Formula, Symmetry, Case, measured, Functional, Remark, Result
ordered SnS₀.₅Se₀.₅, #141, external pressure of 2 GPa, -, HSE06, -, lowest zone-center optical phonon frequency (negative if imaginary) -77.10 cm^-1
TaCuZn2, P4mm, -, -, r2SCAN+SOC, -, DOS within ~0.2 eV of EF 0.380 states/eV per atom; avg. Fermi velocity vF 6.789 10⁵ m/s
Ti-Ta-Nb-Ir compound TiTaNbIr, #216, -, -, PBEsol, -, ΘD (elastic) 354.5 K
scandium calcium bismuth oxide ScCa₂BiO₆, #146, -, -, r2SCAN, -, mean atomic volume 13.2 A^3/atom
In₄BiSb₂Se, #121, -, -, HSE06, -, mean atomic volume 35.9 A^3/atom
hafnium telluride HfTe₃, #11, -, -, LDA, -, DOS within ~0.4 eV of EF 0.338 states/eV per atom
BeCd3Se4, I-42m, -, -, N12, -, lowest zone-center optical phonon frequency (negative if imaginary) 51.79 cm^-1
ordered Mg₀.₅Zn₀.₅S₀.₂₅Te₀.₅Se₀.₂₅, #6, -, -, r2SCAN+SOC, -, mean atomic volume 26.8 A^3/atom
titanium oxide Ti₄O, #221, -, -, PBEsol, -, theoretical electronic band gap 0.00 eV
ordered InP₀.₅As₀.₂₅Sb₀.₂₅, #156, external pressure of 2 GPa, -, HSE06, -, theoretical electronic band gap 0.00 eV
BaCa8P6, R-3, -, -, PBEsol, -, mean atomic volume 27.1 A^3/atom
InBP2, R3m, -, -, SCAN, doubtful: it includes the strain energy of another functional's geometry, formation energy 0.09 eV atom⁻¹
yttrium lutetium tungsten oxide Y₃Lu₃WO₁₂, #146, -, -, r2SCAN, -, formation energy -3.62 eV atom⁻¹
Zr-Ta compound ZrTa₇, #123, -, -, PET-OMat-S (machine-learned potential), -, bulk modulus K 162 GPa
CdGa₄P₄Se, #160, -, -, PBEsol, -, lowest zone-center optical phonon frequency (negative if imaginary) 35.36 cm^-1
4H-SnS₂, -, under biaxial strain of +4.5% in the (0001) plane, "unstrained SnS2 (CdI2 type, P-3m1): smallest direct gap 2.88 eV (single crystal, forbidden direct transitions, optical absorption)", DD-RSH-CAM, -, theoretical direct band gap 1.861 eV